## Ti4TaZn5 (space group P4/mmm, tetragonal)
r²SCAN results
Ti 3d partial density of states at the Fermi level per eV per Ti atom: 0.83
Ta 5d partial density of states at the Fermi level per eV per Ta atom: 0.66
Zn 3d partial density of states at the Fermi level per eV per Zn atom: 0.015

## SrPd4Si2 (space group P4_2/mnm, tetragonal)
r²SCAN results
Sr 4d partial density of states at the Fermi level per eV per Sr atom: 0.46
Pd 4d partial density of states at the Fermi level per eV per Pd atom: 0.34
Si 3p partial density of states at the Fermi level per eV per Si atom: 0.65

## LaCo8Si5 (space group I4/mcm)
r²SCAN results
La 5d partial density of states at the Fermi level per eV per La atom: 0.38
La 4f partial density of states at the Fermi level per eV per La atom: 0.043
Co 3d partial density of states at the Fermi level per eV per Co atom: 0.37
Si 3p partial density of states at the Fermi level per eV per Si atom: 0.21

## Mg3Ir (space group P63/mmc)
r²SCAN results
Ir 5d partial density of states at the Fermi level per eV per Ir atom: 0.30

## Pd7Ga2Sn (space group I4/mmm, tetragonal)
r²SCAN results
Pd 4d partial density of states at the Fermi level per eV per Pd atom: 0.15
Ga 4s partial density of states at the Fermi level per eV per Ga atom: 0.073
Ga 4p partial density of states at the Fermi level per eV per Ga atom: 0.24
Sn 5s partial density of states at the Fermi level per eV per Sn atom: 0.060
Sn 5p partial density of states at the Fermi level per eV per Sn atom: 0.35

## Sc6CoBi2 (space group P-62m)
r²SCAN results
Sc 3d partial density of states at the Fermi level per eV per Sc atom: 0.72
Co 3d partial density of states at the Fermi level per eV per Co atom: 0.28
Bi 6s partial density of states at the Fermi level per eV per Bi atom: 0.007
Bi 6p partial density of states at the Fermi level per eV per Bi atom: 0.065

## Ti3NbSn2N2 (space group P3m1, trigonal)
r²SCAN results
Ti 3d partial density of states at the Fermi level per eV per Ti atom: 1.04
Nb 4d partial density of states at the Fermi level per eV per Nb atom: 0.68
Sn 5s partial density of states at the Fermi level per eV per Sn atom: 0.032
Sn 5p partial density of states at the Fermi level per eV per Sn atom: 0.22
N 2p partial density of states at the Fermi level per eV per N atom: 0.074

## V7Au (space group Pm-3, cubic)
r²SCAN results
V 3d partial density of states at the Fermi level per eV per V atom: 1.22
Au 5d partial density of states at the Fermi level per eV per Au atom: 0.21

## Y6RhTe2 (space group P-62m, hexagonal)
r2SCAN+rVV10 results
Y 4d partial density of states at the Fermi level per eV per Y atom: 0.93
Rh 4d partial density of states at the Fermi level per eV per Rh atom: 0.35
Te 5s partial density of states at the Fermi level per eV per Te atom: 0.009
Te 5p partial density of states at the Fermi level per eV per Te atom: 0.056

## Ag2AuGa (space group Pnma)
r²SCAN results
Ag 4d partial density of states at the Fermi level per eV per Ag atom: 0.039
Au 5d partial density of states at the Fermi level per eV per Au atom: 0.059
Ga 4s partial density of states at the Fermi level per eV per Ga atom: 0.077
Ga 4p partial density of states at the Fermi level per eV per Ga atom: 0.39

## La2Ni3Si (space group Fmmm, orthorhombic)
r²SCAN results
La 5d partial density of states at the Fermi level per eV per La atom: 0.53
La 4f partial density of states at the Fermi level per eV per La atom: 0.063
Ni 3d partial density of states at the Fermi level per eV per Ni atom: 0.47
Si 3p partial density of states at the Fermi level per eV per Si atom: 0.64

## Rb3Pa2H2O5 (space group I4/mmm, tetragonal)
r²SCAN results
Pa 6d partial density of states at the Fermi level per eV per Pa atom: 0.010
Pa 5f partial density of states at the Fermi level per eV per Pa atom: 5.20
O 2p partial density of states at the Fermi level per eV per O atom: 0.001
H 1s partial density of states at the Fermi level per eV per H atom: 0.00